Sc on Si's site next to Si on C's site in 4H-SiC in P63mc (4H polytype, charge +3, on the Si site with 4 C at 1.88 to 1.89 Å and the C site with 4 Si at 1.89 Å, atom: C with 5 Si at 1.91 to 2.00 Å, 1.9 Å from the defect) was studied in PBEsol ΔSCF on r2SCAN geometries (remark: such values missed their lab check), where its core-level C 1s binding-energy shift (relative to the same site in the perfect crystal) equals 2.00 eV and its core-level C 1s binding-energy shift (relative to the mean over C's sites in the perfect crystal) equals 2.02 eV.
Within ωB97M-V/SMD//B3LYP-D4, the aqueous cleavage of the Si-O bond of SiF3-OGa(OH)2(H2O) (a cluster model of a silicate of Ga) by H3PO4 (3 further explicit waters, etchant at 1 mol/L, associative path) (remark: this method missed its lab check; the change with temperature is unreliable; the metal has fewer neighbors than in many solids, so may react far more easily than its film; the metal may hold too few waters; forms with a further bridge, which can be much lower, were left out) is found to have a Gibbs energy barrier at 80 °C (largest rise from the reactants or any minimum reached first) of 42.6 kJ/mol, a log10 of the Eyring rate per bond in s⁻¹ (80 °C, 1 mol/L of etchant) of 6.6, a Gibbs energy barrier at 160 °C (largest rise from the reactants or any minimum reached first) of 49.3 kJ/mol and a log10 of the Eyring rate per bond in s⁻¹ (160 °C, 1 mol/L of etchant) of 7.0.